First-principles data

Within PBEsol ΔSCF on HSE06 geometries, a Hf atom (bonded to 6 O at 2.01 to 2.21 Å; bonded to the added O; 1.4 Å into the amorphous HfO2 from the interface) at interstitial O (charge +2; 1.8 Å into the amorphous HfO2 from the interface) in a stack of non-crystalline HfO₂ layer over a non-crystalline SiO₂ underlayer (remark: atoms' shifts narrowly missed their lab check; one small model of the interface; includes a wider rearrangement of the stack; atoms move off their sites; the frozen core made Hf's shifts 21% too large in test molecules) is found to have a core-level Hf 4f binding-energy shift (relative to the same atom without the defect) of 0.72 eV, an initial-state part of the Hf 4f shift (relative to the same atom without the defect) of 0.69 eV and a final-state (screening) part of the Hf 4f shift (relative to the same atom without the defect) of 0.03 eV.

Within r²SCAN ΔSCF, the S_O-Hᵢ complex in monoclinic HfO₂ (No. 14) (charge +3, on the O site with 3 Hf at 2.04 to 2.14 Å, atom: Hf with 6 O at 2.02 to 2.30 Å and 1 S at 2.50 Å, 2.3 Å from the defect) (remark: such values missed their lab check, which had only other elements; the frozen core may make Hf's shifts 10 to 20% too large) is found to have a core-level Hf 4f binding-energy shift (relative to the perfect crystal) of 0.63 eV, an initial-state part of the Hf 4f shift (relative to the perfect crystal) of 0.76 eV and a final-state (screening) part of the Hf 4f shift (relative to the perfect crystal) of -0.13 eV.

Within HSE06 ΔSCF, a Hf atom (bonded to 6 O at 1.99 to 2.31 Å; 5.5 Å from the defect's centre; 1.4 Å into the orthorhombic Hf0.5Zr0.5O2 from the interface) at an O vacancy with added 2 H (charge +4; 0.4 Å into the amorphous SiO2 from the interface) in a stack of orthorhombic Hf0.5Zr0.5O2(100) on amorphous SiO2 (remark: atoms' shifts narrowly missed their lab check; one small model of the interface; the alloy is an ordered stand-in; the passivant doesn't stay bonded at the defect; the frozen core made Hf's shifts 21% too large in test molecules) is found to have a core-level Hf 4f binding-energy shift (relative to the same atom without the defect) of 1.03 eV.